| Compound | Symmetry | System | Method | Remark | Result | observed |
|---|---|---|---|---|---|---|
| Au₂MnGeSe₄ | I4̄2m | - | hybrid DFT (HSE06) | - | density of states within about 0.4 eV of the Fermi energy 0.042 states/eV per atom; spin polarization ratio near the Fermi energy 58.27 %; maximum atom-resolved spin moment 4.576 μ_B | - |
| LuHBrI | P6₃mc | - | PET-MAD-S 1.6+D3(BJ) (machine-learned potential) | - | lowest q = 0 optical phonon frequency ν_opt (minus sign if imaginary) 17.49 cm⁻¹ | - |
| Ir3Sn2Pb | R32 | - | hybrid DFT (HSE06) | - | theoretical band gap E_g 0.00 eV | - |
| SnMo₃Se₈ | R3̄ | - | MACE-MPA-0 (machine-learned potential) | - | C44 52.65 GPa; ν_H 0.270; v_L (polycrystal) 4.552 km s⁻¹; speed of sound (shear waves, polycrystal) 2.557 km s⁻¹; Θ_D (elastic) 307.0 K | - |
| Ta2Co3Al | Cmmm | - | DFT (r2SCAN) | - | average volume per atom 13.1 Å³/atom | - |
| ScIn₂YN₄ | C2/m | - | DFT (r2SCAN) | - | electron band mass 0.22 m₀ | - |
| CsNaSe | P6̄m2 | in the CsNaS lattice | hybrid DFT (HSE06) | - | theoretical band gap E_g 2.80 eV | - |
| Cs₂Sr₂AsBi | P4mm | - | hybrid DFT (HSE06) | - | theoretical band gap E_g 1.45 eV | - |
| Mo2H | I41/amd | - | DFT (PBEsol) | without LO-TO splitting | maximum zone-center phonon frequency (no LO-TO splitting) 1188 cm⁻¹ | - |
| Rh₃In | I4/mmm | - | r²SCAN+rVV10 | - | formation energy per atom -0.21 eV atom⁻¹ | - |
| HfZr3 | Pmm2 | - | rVV10 | - | density of states within about 0.2 eV of the Fermi energy 1.016 states/eV per atom | - |
| rhombohedral elemental bismuth | R3̄m | -1.5% strain applied along the [11̄00] axis | hybrid DFT (HSE06) | without LO-TO splitting | maximum zone-center phonon frequency (no LO-TO splitting) 119 cm⁻¹ | unstrained Bi (rhombohedral, R-3m): highest zone-centre phonon 90 cm⁻¹ (single crystal, 300 K, Raman scattering) |